{"formula": "N on O's site with added H near the interface of amorphous HfO2 on amorphous In3GaZn2O8", "case": "2.6 Å into the amorphous In3GaZn2O8 from interface 1", "xc": "TASK", "remark": "one site in one model; a metastable level in HSE06; the passivant doesn't stay bonded at the defect; includes a wider rearrangement of the stack; the same calculation in HSE06 missed its lab check", "thermodynamic transition level ε(+2/+1) relative to the valence band maximum of amorphous In3GaZn2O8 [eV]": 1.02}
{"formula": "periclase (MgO)", "case": "N(O)-N(O) pair, charge +3, spin 1/2, about C2v symmetry, nucleus: N with 1 N at 1.19 Å and 4 Mg at 1.98 to 2.51 Å, part of the defect, 1.19 Å from the atom with the most spin", "xc": "HSE06 hybrid DFT", "¹⁴N isotropic hyperfine coupling constant [MHz]": 7.21, "nitrogen-14 anisotropic hyperfine parameter (A∥ − a)/2 [MHz]": 25.3, "¹⁴N NQCC [MHz]": 6.30, "quadrupole asymmetry parameter": 0.31, "spin density integrated over the atom's Voronoi cell [electrons]": 0.386, "l = 0 projected spin population in the atom's PAW sphere [electrons]": 0.007}
{"formula": "zinc-blende AsGa", "case": "Si(Ga)-V(As) pair, charge +1, spin 1/2, about Cs symmetry, nucleus: As with 4 Ga at 2.45 to 2.46 Å, 6.18 Å from the atom with the most spin, mean of 2 alike", "xc": "DD-PBE0 on HSE06 geometries", "remark": "this charge is never the stable one", "C_Q(⁷⁵As) [MHz]": 9.92, "spin density integrated over the atom's Voronoi cell [electrons]": 0.017}
{"formula": "Ga2O3 in the amorphous phase", "case": "O atom (bonded to 3 Ga; 2.96 Å from the defect) at an O vacancy holding one H (charge -1; as H on metal; the missing O was bonded to 3 Ga; nearest metals Ga at 1.5 Å, Ga at 1.7 Å, Ga at 2.0 Å, Ga at 3.1 Å and Ga at 3.3 Å)", "xc": "HSE06 on r2SCAN geometries", "remark": "such values missed their lab check; a learned potential made the glass; metals trap two of the electrons", "¹⁷O QCC (C_Q) [MHz]": 4.08}
{"formula": "individual Pt adatom at the Ir(111) B-step with triangular microfacets", "xc": "DFT (PBEsol)", "remark": "the same calculation in r2SCAN+rVV10 missed its lab check on barriers", "terrace hopping barrier, upper terrace [eV]": 0.301, "migration barrier along the step bottom, by hopping [eV]": 0.945, "interlayer hopping barrier E_a, upper step edge → lower terrace [eV]": 0.447, "ES barrier for descent by hopping, E_saddle(step) − E_saddle(terrace) [eV]": -0.070, "interlayer diffusion barrier by the exchange (push-out) mechanism, from the upper step edge [eV]": 1.020, "ΔE_ES for the exchange mechanism, E_TS(descent) − E_TS(terrace) [eV]": 0.504}
{"formula": "silicon vacancy close to the Si(111)/SiO2 interface", "case": "Si side of interface 2, 4.7 Å in, site bound to 4 Si", "xc": "HSE06 hybrid DFT", "remark": "one site in one model", "total spin magnetization in charge state -2 [μ_B]": 0.00, "nearest Si–Si spacing across the vacancy for q = -2 [Å]": 2.57}
{"formula": "the reaction Ni(CH3C(CH2)CH3)* → Ni* + CH3C(CH2)CH3* on Al-terminated NiAl(100)", "xc": "rev-vdW-DF2", "remark": "the barrier may be too low, as DFT didn't follow the whole path", "Ni-C bond length in the transition state (breaking bond) [Å]": 3.48, "imaginary frequency of the transition state (magnitude, rigid slab) [1/cm]": 144, "total net Bader charge of the adsorbed species in the TS geometry [e]": -3.14, "zero-point energy contribution to the forward activation barrier [eV]": -0.09}
{"formula": "monoclinic O2Zr", "case": "Ni(Zr) defect, charge -2, spin 1, about C1 symmetry, nucleus: Zr with 7 O at 1.97 to 2.33 Å, 3.8 Å from the atom with the most spin", "xc": "r2SCAN on HSE06 geometries", "remark": "hardly checked against measurements for such a metal; the isotropic part is numerically unsure by about 3 MHz; the isotropic part lacks core polarization; in a test radical the isotropic part was over 25% off the all-electron value", "a_iso(⁹¹Zr) [MHz]": -4.78}
{"formula": "vacant O site with 2 neighboring Hf exchanged for 2 Al near the boundary between an amorphous HfO2 film and the underlying amorphous InGaZnO4", "case": "5.7 Å deep in a-HfO2, measured from interface 1", "xc": "TASK", "remark": "one site in one model; shallow levels aren't counted; the defect moves or rebonds away from this site; includes a wider rearrangement of the stack", "equilibrium trap charge state with E_F at E_v of a-InGaZnO4 [e]": 4, "equilibrium defect charge in the n-type limit, E_F = E_C of amorphous InGaZnO4 [e]": 0.00}
{"formula": "the aqueous cleavage of the Sn-O bond of Sn(OH)3-OSn(OH)2CH3 (a cluster model of a tin-oxo resist) by HCl", "case": "3 further explicit waters, etchant at 1 mol/L, its parts already together, a path on which the metal first binds the new group", "xc": "B3LYP-D4/C-PCM", "remark": "this method missed its lab check; the metal has fewer neighbors than in many solids, so may react far more easily than its film; the metal may hold too few waters; ωB97M-V's barriers on metals are below measured ones; forms with a further bridge, which can be much lower, were left out", "ΔG at 25 °C from the lower to the upper of the two points defining the ωB97M-V barrier [kJ/mol]": 26.3}
{"formula": "bare C54-phase TiSi2(001)", "case": "surface Ti atom (bonded to 7 Si, and to F of the adsorbate; level with the adsorbate-free surface's top heavy atom) beside reacted SF4 (split into S (on Si and Ti), 3 × F (on Ti) and F (on Si and Ti)), areal coverage of 0.64 per square nanometer", "xc": "r2SCAN+rVV10", "remark": "the thin slab distorts; the surface is metastable, as it has a lower form; other products may be lower", "shortest Ti-Si bond distance [Å]": 2.57, "max. Ti-Si bond distance [Å]": 2.77, "substrate–adsorbate bond distance d(Ti–F) [Å]": 2.29}
{"formula": "short-circuited Mo(110)/HfO2(001)/Mo(110) capacitor with a polar Pca2_1 film", "case": "8 cation planes thick, bcc Mo strained to fit the film, abrupt single-domain model, polarization counted from cubic fluorite, with 1 O removed for each outermost cation at its top interface, polarized toward the top interface", "xc": "r2SCAN+rVV10", "remark": "not checked against measurements", "P_z(film center)/P_z(bulk) [%]": 81}
{"formula": "α-cristobalite SiO2(101) with a single-silanol density of 4.9 nm⁻²", "case": "band of the O-H stretch of OH bonded to Hf (the 3rd highest in wavenumber of 3 such; one mode per cell) at the reacting site after the step O-Hf(NEtMe)(OH)2* + H2O → O-Hf(OH)3* + HNEtMe (earlier: Hf(NEtMe)4 binds at O-H and loses NEtMe as HNEtMe, then H2O replaces the grafted group's NEtMe with OH, releasing HNEtMe (twice)), A_cell = 1.6 nm²", "xc": "DFT (PBEsol)", "remark": "such values missed their lab check in r2SCAN+rVV10; the product may have lower forms", "ν̃_harm [1/cm]": 3707}
{"formula": "germanium (100) surface in the 2×1 reconstruction with one hydrogen atom at each end of every dimer", "case": "etch step (*Ge)2GeBr2 + Br2(g) → (*Ge)GeBr3 + *GeBr (Br2 breaking the Ge-Ge back bond; once the site has reacted with 1 HBr), 1.28 nm² slab model", "xc": "rev-vdW-DF2//r2SCAN+rVV10", "remark": "not checked against measurements", "energy change on forming the product from the separated reactants [eV]": -1.19, "reaction energy at the most favourable site found (product relative to separated reactants) [eV]": -1.34}
{"formula": "In-Ga-Zn oxide (amorphous, 3:2:1 metal atomic ratio)", "case": "Ga atom (bonded to 4 O; 3.10 Å from the defect) at an O vacancy (charge +2; the missing O was bonded to 2 In, 1 Ga and 1 Zn; nearest metals In at 2.5 Å, Zn at 2.5 Å, In at 2.6 Å, Ga at 3.1 Å and Ga at 3.1 Å)", "xc": "LAK on r2SCAN geometries", "remark": "such values missed their lab check; a learned potential made the glass", "⁷¹Ga quadrupole coupling C_Q (eQV_zz/h) [MHz]": 14.1}
{"formula": "antipolar Pbca phase of ZrO2 with Lu substituted on 6.25% of the cation sites and 1.56% of the O sites vacant for charge compensation", "case": "Zr30Lu2O63 SQS supercell, one configuration, matched to the polar phase's (111) plane at 0% biaxial strain, own lowest-energy orientation", "xc": "HSE06 on r2SCAN+rVV10 geometries", "remark": "not checked against measurements", "theoretical E_g (counting any defect levels) [eV]": 4.94}
{"formula": "Ag at the Σ7 (321)[-111] symmetric tilt grain boundary in fcc Rh", "case": "1.23 solute atoms per nm²", "xc": "RPBE", "remark": "the same calculation in r2SCAN missed its lab check", "most negative segregation energy among the sites, from the most stable site in bulk Rh (negative = attractive) [eV]": -0.29}
{"formula": "wurtzite GaN", "case": "Mn(Ga)-N(i) pair, charge 0, spin 5/2, about C1 symmetry, nucleus: Ga with 4 N at 1.91 to 1.98 Å, 3.36 Å from the atom with the most spin", "xc": "PBEsol on HSE06 geometries", "remark": "a state with opposed spins is lower; not HSE06's ground state; the isotropic part lacks core polarization", "isotropic hyperfine parameter a(⁶⁹Ga) [MHz]": 35.2, "dipolar hyperfine coupling T(⁶⁹Ga) (A∥ = A_iso + 2T) [MHz]": 4.40}
{"formula": "Mo interstitial in a-CaMgSi2O6", "case": "total charge +4, E_F halfway between the band edges, sample mean over cells with the metal at each cell's lowest-energy site", "xc": "PBEsol on r2SCAN geometries", "remark": "not checked against measurements; a learned potential made the glass", "E_sol vs. bulk Mo [eV]": 2.88, "dissolution energy with respect to a free Mo atom [eV]": -4.23}
{"formula": "monoclinic HfO2", "sg": "P2_1/c", "case": "Y(Hf)-H(i) pair, charge -1, spin 1/2, about C1 symmetry, nucleus: Hf with 7 O at 2.12 to 2.24 Å and 1 H at 2.33 Å, with the most spin", "xc": "PBEsol on HSE06 geometries", "remark": "hardly checked against measurements for such a metal; this charge is never the stable one; the orbital term is left out, and may be large; the isotropic part lacks core polarization", "¹⁷⁷Hf isotropic hyperfine parameter a_iso [MHz]": 3.69, "¹⁷⁷Hf anisotropic hyperfine parameter b (A∥ = a + 2b) [MHz]": 6.60}
{"formula": "low-density amorphous structure of InGaZnO4 at 5.53 grams per cubic centimetre", "case": "In atom (neighbours O at 2.08, 2.13 and 2.26 Å; H at 1.69 Å; nearest metal Ga at 3.37 Å; 1.69 Å from the defect) at an O vacancy with one H 2.7 Å away (charge -1; as H on metal; the missing O was bonded to 2 In and 1 Zn; the metals nearest to the vacant site are Zn at 1.7 Å, In at 1.7 Å, In at 2.3 Å, Zn at 3.2 Å and In at 3.3 Å)", "xc": "r2SCAN meta-GGA", "remark": "not checked against measurements; a learned potential made the glass; metals trap two of the electrons, and in HSE06 such forms are almost never as stable as charge +1; without the cell's charged background, about 0.2 eV higher per unit of positive charge; with the core hole its sign may differ", "initial-state In 1s core-level binding energy shift relative to the In average in the defect-free film [eV]": 0.27, "initial-state indium 1s core-electron binding energy minus that of the same atom without the defect [eV]": -0.43}
{"formula": "amorphous In-Ga-Zn oxide (In:Ga:Zn = 4:1:1)", "case": "Ga atom (bonded to 4 O; 3.93 Å from the defect) at an O vacancy holding one H (charge -1; as H on metal; the missing O was bonded to 3 In and 1 Zn; nearest metals In at 1.9 Å, Zn at 2.2 Å, In at 2.3 Å, In at 2.5 Å and Ga at 3.2 Å)", "xc": "r2SCAN meta-GGA", "remark": "such values missed their lab check; a learned potential made the glass; it may ionize in a larger cell; metals trap two of the electrons, and in HSE06 such forms are almost never as stable as charge +1", "⁷¹Ga quadrupole coupling C_Q (eQV_zz/h) [MHz]": 22.0, "η (EFG)": 0.47}
{"formula": "reaction Ru(PhEt)(chd)* + O* → Ru(cyclo[C(CHCH3)CHCHCHCHCH])(chd)* + OH* on Ru(0001)", "case": "PhEt: ethylbenzene, chd: 1,3-cyclohexadiene", "xc": "harmonic transition-state theory on RPBE//rev-vdW-DF2", "remark": "an adsorbate's ring lies on the surface, and has nearly left its metal", "log10 of the backward rate constant in site⁻¹ s⁻¹ at 300 °C and unit coverages": -5.8}
{"formula": "a-HfO2/a-InGaZn4O7 stack", "case": "Zn atom (bonded to 3 O at 1.85 to 1.96 Å; 3.0 Å from the defect's centre; 1.2 Å into the amorphous InGaZn4O7 from the interface) at an O vacancy with added 2 H (charge +4; 1.0 Å into the amorphous InGaZn4O7 from the interface) in a stack", "xc": "HSE06 ΔSCF", "remark": "atoms' shifts narrowly missed their lab check; one small model of the interface; includes a wider rearrangement of the stack; the passivant doesn't stay bonded at the defect", "zinc 2p binding energy minus its average over the interior of the amorphous InGaZn4O7 lacking the defect [eV]": 1.51}